First-principles data

r2SCAN+rVV10 predicts that Sr$_2$NBr(10-14) covered by Li$_3$NbO$_4$(110) has an interfacial work of separation of 0.761 J m-2, a shortest interatomic distance across the interface of 2.06 Å and a potential step due to the interface dipole of 0.431 eV.

r2SCAN+rVV10 with HSE06 band edges predicts that P-3m1 CaCd2P2(10-11) on P-3m1 La2O2Se(01-11) has a hole barrier from CaCd$_2$P$_2$ into La$_2$O$_2$Se of 1.38 eV and an electron barrier from La$_2$O$_2$Se into CaCd$_2$P$_2$ of -0.268 eV.

r2SCAN+rVV10 with HSE06 band edges predicts that a BiOCl/WSe$_2$ heterobilayer (remark: this method failed a lab check: barrier for holes) has a hole barrier from WSe$_2$ into BiOCl of 2.93 eV.

r2SCAN+rVV10 predicts that BiScO$_3$(010) covered by TaC(100) has a shortest interatomic distance across the interface of 1.99 Å.

HSE06 with r2SCAN's spin-orbit shift predicts that In2Se3-tet on MgAl2Se4 has a calculated band gap of MgAl$_2$Se$_4$ of 2.10 eV and a calculated band gap of In$_2$Se$_3$-tet of 1.50 eV.

r2SCAN+rVV10 gives Pnnm RuP2(010) on Cm ScAl3N4(010) [wurtzite (11-20)], fit 2 an interfacial work of separation of 2.00 J m-2, a shortest interatomic distance across the interface of 1.70 Å and a potential step due to the interface dipole of 2.02 eV.

r2SCAN+rVV10 with HSE06 band edges predicts that SiB$_3$(010) on LiAlGe(110) has a hole barrier from SiB$_3$ into LiAlGe of -0.757 eV and an electron barrier from LiAlGe into SiB$_3$ of 1.11 eV.

r2SCAN+rVV10 gives monolayer GaS on Al(110) a work of adhesion W$_{adh}$ for rigid separation of 0.310 J m-2, a vertical separation d$_z$ at the interface of 2.98 Å, a contact work function of 4.01 eV and a ΔE$_{vac}$ on adding the sheet of 0.0285 eV.